Computed values

Calculations on InGa2TeSSe (Cm) with LDA yield a mean electron mass of 0.22 m_e.
With PBEsol, we obtain for BeHg2MgTe4 (#121) (remark: doubtful) a static permittivity of 15.
With HSE06, we obtain for AgCuF6 (#149) (under +3.6% shear between [11-20] and [1-100]) a net moment of 0.0 μB/atom.
Calculations on Mg2TiO4 (C2/m) with r2SCAN yield a volume of 12 Å³/atom.
With PBEsol+D3, we obtain for Tl2O2ClI (Pmm2) (+2.4% biaxial strain in the (001) plane) a density of states within about 0.2 eV of the Fermi level of 0.138 states/eV per atom.
Calculations on ordered Sn0.5Ge0.25Si0.25 (#160) with HSE06 yield a volume of 28 Å³/atom.
Calculations on HISeTi (#160) with TASK yield a mean electron mass of 1.18 m_e.
With HSE06+D3(BJ), we obtain for ordered YTe0.25Se0.75At (#8) (remark: doubtful) a mean electron mass of 0.75 m_e.
Calculations on BaMg3C4N8 (R-3m) with PBEsol yield a bulk modulus of 82 GPa.
Calculations on ordered Ag2ZnIn0.5Ga0.5 (#65) (uniaxial [001] strain of +0.75%) with PBEsol yield a volume of 17 Å³/atom.
Calculations on AuF6Rb (#166) with HSE06 yield a calculated band gap of 4.7 eV.
With PBEsol+U, we obtain for O10SbTaV2 (#38) a volume of 15 Å³/atom.
Calculations on NiAs-type NbS (P63/mmc) (+2% uniaxial strain along [1-100], other dimensions held) with HSE06 yield a density of states within about 0.2 eV of the Fermi level of 0.551 states/eV per atom, a mean Fermi velocity of 6.544 10⁵ m/s, an energy relative to the unstrained cell of 5.334 meV/atom and a uniaxial stress, positive in tension of 5.535 GPa.
With r2SCAN, we obtain for Hf3Sn (Pm-3n) a calculated band gap of 0.0 eV.
Calculations on CGe3Si6 (#8) with BEEF-vdW yield a calculated smallest direct gap of 0.534 eV.
Calculations on Au3Fe (#59) with PET-OMat-S (machine-learned potential) (remark: without LO-TO splitting) yield a top optical phonon of 159 cm-1.
With OFR2, we obtain for NbIr3 (P63/mmc) a density of states within about 0.2 eV of the Fermi level of 0.358 states/eV per atom.
Calculations on SrZrAg2 (P4/mmm) with r²SCAN+SOC yield a calculated band gap of 0.0 eV.
With HSE06, we obtain for B2Ga2InP5 (#160) (under an applied pressure of 1.5 GPa) a calculated band gap of 0.9 eV.
Calculations on Fe9Zn2Cd (Cmmm) with r2SCAN (remark: doubtful: it includes the strain energy of another functional's geometry) yield an energy of mixing from Fe3Zn and Fe3Cd in the P4/mmm structure of 98.92 meV/atom.
Calculations on BiCrO3 (R-3c) with SCAN+rVV10 (remark: not the ground state) yield a net moment of 0.6 μB/atom. Experimentally, BiCrO3 (C2/c) has a saturation moment per atom of 0.01 μB (in a saturating field, approximate weak net moment of antiferromagnet, below 120 K).
With r2SCAN, we obtain for MgLa2Al (Fm-3m) a density of 4.681 g/cm³, a mean distance to the nearest neighbour of 3.360 Å, a lattice constant a of 7.758 Å and a mean distance from the La site to its 8 nearest neighbours of 3.360 Å.
Calculations on Hf2N2TaTi (#38) with r²SCAN+D3(BJ) yield a volume of 14 Å³/atom.
Calculations on Al3Co4Mo (#123) with HSE06 yield a net moment of 0.5 μB/atom.